Q: What does r2SCAN meta-GGA give for Ca2Pt5Si2 (#123)?
A: The 3d-projected local density of states at the Fermi level per eV per calcium atom is 0.14, the 5d-projected local density of states at the Fermi level per eV per platinum atom is 0.27 and the 3p-projected local density of states at the Fermi level per eV per silicon atom is 0.36.

Q: What does r²SCAN+rVV10 give for C12H19N5O2 (#2)?
A: The average C Bader charge is 0.54 e, the average H Bader charge is 0.06 e, the average O Bader charge is -1.20 e and the average N Bader charge is -1.05 e.